1. rutile germania, iridium-on-germanium substitution, charge +1, spin 1, about D2h symmetry, nucleus: O with 3 Ge at 1.88 to 1.92 Å, 3.46 Å from the atom with the most spin, mean of 4 alike: HSE isotropic hyperfine parameter a for ¹⁷O -1.85 MHz, ¹⁷O dipolar hyperfine coupling T (A∥ = a_iso + 2T) -0.48 MHz, oxygen-17 quadrupole coupling constant (QCC) 8.07 MHz, EFG asymmetry (Vxx − Vyy)/Vzz 0.07, net spin within the atom's Voronoi cell 0.004 electrons, site-projected net spin of p character (PAW sphere) 0.004 electrons
2. Pca2₁ HfO2 with Ba on 6.25% and Mo on 6.25% of the cation sites, zero external stress, single Hf28Ba2Mo2O64 SQS cell, concerted ferroelectric switching via tetragonal geometry: r2SCAN+rVV10 (remark: not checked against measurements; the tetragonal structure is distorted) ferroelectric switching barrier 16.0 meV per formula unit, ΔE between final and initial polarization states, E_final − E_initial, with dopants kept on their original sites -15.8 meV per formula unit, spontaneous polarization Ps (half the switched charge along c) 48.5 μC/cm2
3. amorphous gallium-zinc oxide (1:2 Ga:Zn), O atom (bonded to 1 Ga and 3 Zn; 2.60 Å from the defect) at interstitial H (charge -1; as H on metal; nearest metals Zn at 1.6 Å, Zn at 1.7 Å, Zn at 2.0 Å, Zn at 2.7 Å and Zn at 3.4 Å): HSE06 on r2SCAN geometries (remark: such values missed their lab check; a learned potential made the glass; usually not the lowest form at this charge) electric quadrupole coupling constant C_Q of the O-17 nucleus -4.05 MHz
4. 4H-SiC (P63mc), Li on C's site, 4H polytype, quasi-cubic (k) C site, charge +1, Li relaxed off the site, like an interstitial beside a vacancy: r²SCAN Li–Si distance (7th nearest Si among the neighbors of Li and of its original site) 3.53 Å, radial force constant for the 7th shortest Li–Si contact (counting Si atoms neighbouring Li or its unrelaxed site) 0.2 eV/Å²
5. α-Al2O3 (R-3c), C on O's site next to Hf on Al's site, charge 0, spin 1/2, about C1 symmetry, nucleus: Hf with 5 O at 1.99 to 2.15 Å and 1 C at 2.05 Å, part of the defect, 2.05 Å from the atom with the most spin: r2SCAN on HSE06 geometries net spin within the atom's Voronoi cell 0.068 electrons
6. lutetium monosilicide (Cmcm), vacancy–nitrogen complex (V_Lu–N_i), in a hole beside the vacant site: RPBE (remark: not checked against measurements; probably only metastable against splitting into two defects) formation energy relative to the most stable N site in the extreme Lu-rich limit, where a native defect has zero formation energy 4.66 eV, formation energy relative to the most stable N site in the extreme Si-rich limit, where a native defect has zero formation energy 0.86 eV, formation energy above that of the most favorable N site, for chemical potentials at the middle of their allowed range 2.40 eV
7. rutile tin dioxide (P42/mnm), phosphorus-on-oxygen substitution, net magnetization 0 μB (q = +7), 1 μB (q = +6), metastable geometry for q = +6: HSE (remark: it has rearranged away from the named sites; one charge is never the lowest (negative U); an unsure charge correction; such barriers missed their lab check, and real ones can be far lower) hole capture barrier Eb (classical, CCD, initial charge state q = +6) 0.05 eV
8. hydroxylated wurtzite ZnO(0001), with 5.6 bridging OH per nm², surface O atom (bonded to H and Zn, and to In of the adsorbate; donating an H bond to O; 0.5 Å above the adsorbate-free surface's top heavy atom) beside the adsorbed product of the step O-InMe(dmp)* + H2O → O-In(OH)(dmp)* + CH4 (earlier: InMe2(dmp) binds at O-H and loses Me as CH4; dmp = 3-dimethylaminopropyl), coverage 0.92 per nm²: r2SCAN ΔSCF on r2SCAN+rVV10 geometries (remark: its lab check passed, but had no case like this; the slab has an unscreened polarization field; the slab's own field lowers the top's lines by roughly 0.2 eV against the substrate's; the product may have lower forms) EB(O 1s) (adsorbate-free surface E_vac = 0, calibrated to one experimental line) 534.06 eV, EB(O 1s) − EB(substrate O 1s) 0.79 eV, O 1s initial-state shift vs. the substrate line -0.09 eV
9. bare (0001)-oriented β-Si3N4 surface, Si atom (in Cl3Si; bonded to 3 Cl, and to Si of the surface) of the adsorbed product of the step SiCl3* → SiCl2* + Cl* (earlier: Si2Cl6 dissociates at its bond to SiCl3; SiCl3 = trichlorosilyl), coverage 0.67 × 10¹⁴ cm⁻²: r2SCAN ΔSCF on r2SCAN+rVV10 geometries (remark: not checked against measurements; the surface is metastable, as it has a lower form; the product may have lower forms) Si 2p3/2 CLS vs. the Si site with 3 Cl and one Si as bonded neighbors in gas-phase Si2Cl6 -1.61 eV, initial-state contribution to the Si 2p3/2 core-level shift relative to Si bonded to 3 Cl and Si in gas-phase Si2Cl6 -0.50 eV, Si 2p3/2 BE shift due to final-state effects (ref. Si bound to 3 Cl and Si in Si2Cl6 vapour) -1.11 eV
10. first transition state in the aqueous cleavage of the Si-O bond of SiF3-OHf(OH)3 (a cluster model of a silicate of Hf) by OH⁻, 3 further explicit waters, etchant at 1 mol/L, associative path; at this point: Si-O forms and H transfer: B3LYP-D4/C-PCM Si–O(leaving group) distance 1.580 Å, magnitude of the imaginary vibrational frequency 173 1/cm, length of the partially formed Si-O bond 2.206 Å, attack angle relative to the bond to the leaving group 86 deg
11. clean Ge(111)-2x2, adatom model, neutral Se atom on Ge's site, slab model with a 1.66 nm² lateral cell: r2SCAN+rVV10 (remark: this method missed its lab check) layer-6-to-top-layer threefold-site segregation energy, negative if favourable -2.05 eV, E(layer 3) − E(layer 6) -1.01 eV
12. homogeneous gas reaction SiHCl3 + SiHCl → SiH2ClSiCl3 (bond insertion): ωB97X-D3(BJ) length of the first reactant's silicon–hydrogen bond undergoing reaction 1.47 Å, Si-H Mayer BO (reacting bond, reactant 1) 0.94, net charge on the Si atom in reactant 1 by Hirshfeld partitioning 0.35 e
13. CH3OH(ads) on (CH3)3CN-precovered Mo(321) with a (CH3)3CN areal density of 3.0 × 10^14 cm⁻², slab area 1.67 × 10⁻¹⁴ cm² per cell: optB88-vdW//rev-vdW-DF2 (remark: the same calculation in rev-vdW-DF2 missed its lab check on clean surfaces; the layer has a lower arrangement that the search missed; the search may have missed a lower arrangement of the layer; the clean surface's cell may differ in width) adsorption energy penalty vs. the clean surface (positive = weaker binding) 0.10 eV
14. GaAs (F-43m) with Sb on 3.12% of the As sites (6.9×10²⁰ cm⁻³), periodic array of neutral dopants, at the undoped r2SCAN lattice, no spin-orbit coupling: TASK on r2SCAN geometries (remark: not checked against measurements) host-core-aligned shift of the valence band maximum (VBM) with doping 0.048 eV, spectral weight PKm(k) of the valence band edge state 98 %, percentage contribution of antimony to the valence band maximum (VBM) 5.9 %, dopant-induced CB edge shift (host-core reference) 0.017 eV, unfolded spectral weight of the conduction band minimum 93 %, Sb-projected weight of the conduction-band edge 0.5 %
15. P42/nmc-phase Hf0.25Zr0.75O2 whose cation sites are 12.5% La and whose O sites are 3.12% vacant, the vacancies compensating the dopant, stress-free, Zr21Hf7La4O62 SQS supercell, one configuration: LDA (remark: not checked against measurements; the tetragonal cell is distorted, and is tetragonal only on average) mean electronic dielectric constant 5.36
16. bare a-InGaZnO4 (amorphous InGaZnO4) surface, band of the antisymmetric C-H stretch of CH3 bonded to two Zn (the higher in wavenumber of 2 such; one mode per cell) at the reacting site after the step AlMe2* → AlMe* + Me* (earlier: AlMe3 monomer dissociates at its bond to Me), computational cell 1.2 nm² in area: rev-vdW-DF2 (remark: not checked against measurements; one small patch, and a learned potential made the glass; the product may have lower forms) out-of-plane IR intensity per cell 0.6 km/mol
17. reaction in which HF cleaves the Mo–N bond of MoO2(OH)-NHMoO2OH, a model fragment of an oxidised molybdenum nitride surface, in an aqueous medium, plus 3 explicit H2O, etchant conc. 1 M, route beginning with attachment of the incoming group to the metal: ωB97M-V/SMD//B3LYP-D4 (remark: this method missed its lab check; the metal has fewer neighbors than in many solids, so may react far more easily than its film; the metal may hold too few waters; ωB97M-V's barriers on metals are below measured ones; forms with a further bridge, which can be much lower, were left out) electronic part (gas phase) of the Gibbs activation barrier at 25 °C -53.2 kJ/mol, continuum solvation correction ΔΔG_solv to the free-energy barrier at 25 °C 86.7 kJ/mol, ZPE contribution to ΔG‡ at 25 °C -11.1 kJ/mol, finite-temperature enthalpy correction to the Gibbs free energy barrier (without ZPVE) at 25 °C 0.3 kJ/mol, entropic barrier −TΔS‡ at 25 °C -1.9 kJ/mol
18. the aqueous cleavage of the Si-O bond of Si(OH)3-OAl(OH)2(H2O) (a cluster model of a silicate of Al) by HF, 3 further explicit waters, etchant at 1 mol/L, associative path: PBE0-D3(BJ)/SMD//B3LYP-D4 (remark: this method missed its lab check; includes the metal's uptake of water; the metal may hold too few waters; forms with a further bridge, which can be much lower, were left out) activation free energy from the separated reactants to the first transition state (Si–F bond formation) at 25 °C 28.4 kJ/mol, free energy of intermediate 1 (adduct) at 25 °C with respect to the separated reactants 22.5 kJ/mol
19. diffusion of the pair of substitutional Ru and a vacancy on Ti sites along the (011) twin boundary in C54 TiSi2, with a the shortest axis and c the longest: r²SCAN (remark: not checked against measurements) segregation energy referenced to the identical defect in bulk TiSi2 (negative values favor segregation) -0.39 eV
20. 2H-tungsten disulfide, hydrogen–molybdenum complex (H_i–Mo_W), 2H polytype, at the measured lattice, charge -1, Cs symmetry, local vibrational mode: the 3rd highest of 4, a bend or wag of H across its bond to S: r²SCAN harmonic vibrational frequency 726 1/cm, ω_harm (defect H → D) 523 1/cm, ω_harm (³²S → ³⁴S, one atom 1.45 Å from the defect H) 726 1/cm
21. N on O's site near the interface of amorphous Al2O3 on amorphous InGa3Zn2O8, 2.5 Å into the amorphous InGa3Zn2O8 from interface 1, at a site bonded to 2 Ga + 2 Zn: HSE (remark: one site in one model) spin-only total magnetic moment of the supercell, charge state 0 1 μ_B, closest-neighbor bond length of the N atom, to Ga, charge state 0 1.890 Å, net atomic charge on the N atom from IAO population analysis, charge state 0 -0.78 e, maximum on-site spin moment from Hirshfeld partitioning, on N, charge state 0 0.78 μ_B
22. rearrangement cyclo[C(CH3)(NCH3)N(CH3)SiH]* → SiHN(C(CH3)(NCH3))(CH3)* on Ni (111): optB88-vdW//rev-vdW-DF2 (remark: not checked against measurements) ΔrE for separately adsorbed species -0.90 eV
23. an intermediate of the gas-phase insertion BCl3 + GeH2 → BCl2GeH2Cl, singlet, with both the old and the new bonds, off the path: r2SCAN-D4//ωB97X-D3(BJ) (remark: not checked against measurements) 298 K enthalpy referenced to the isolated reactants -84.4 kJ/mol
24. gaseous Sn(NH2)2, name: diamidotin: binary-encounter-Bethe (BEB) theory on G0W0 levels//ωB97X-D3(BJ) (remark: not checked against measurements) total ionization cross section at an incident electron energy of 10 eV 0.325 Å², total ionization cross section at an incident electron energy of 12 eV 1.31 Å², total ionization cross section at an incident electron energy of 15 eV 2.76 Å², total ionization cross section at an incident electron energy of 20 eV 5.09 Å², total ionization cross section at an incident electron energy of 30 eV 8.03 Å², total ionization cross section at an incident electron energy of 50 eV 10.1 Å²